Calculated properties

HSE06 predicts that trigonal zinc indium antimonide (Zn2InSb2) (#164) has a calculated VBM–CBM gap of 0.00 eV. r2SCAN predicts that the (100) surface of CsRb2MgBr5 (Immm) (7.9 Å film) has a calculated VBM–CBM gap of 3.68 eV. HISS gives In3Ga (Pm-3m) a calculated VBM–CBM gap of 0.00 eV. HSE06 predicts that the (010) surface of monoclinic Ag2 Si1 Te3 (#14) (7.3 Å film) has a calculated VBM–CBM gap of 0.91 eV.